Calculated properties

| crystal | symmetry | case | functional | minimum N-Cu distance [Å] |
|---|---|---|---|---|
| Cu | Fm-3m | V-N pair (V on Cu's site and interstitial N), supercell of 108 sites, pair distance 3.04 Å, 3 shared host neighbours, N with 6 neighbouring Cu | DFT (r2SCAN) | 1.91 |